Calculated properties

compound	space group	case	functional	remark	isotropic ¹⁷O HFCC [MHz]	electron–nuclear dipolar coupling constant T for ¹⁷O (A∥ = A_iso + 2T) [MHz]	¹⁷O quadrupolar coupling constant CQ [MHz]	nuclear quadrupole coupling asymmetry η	∫(ρ↑ − ρ↓) dV over the atom's Voronoi cell [electrons]	site-projected net spin of s character (PAW sphere) [electrons]
α-quartz GeO2	P3_121	F dopant on an O site, charge 0, spin 1/2, about C1 symmetry, nucleus: O with 2 Ge at 1.73 to 1.76 Å, 3.42 Å from the atom with the most spin	HSE06	this charge is never the stable one	-15.8	-0.87	-7.70	0.67	0.014	0.002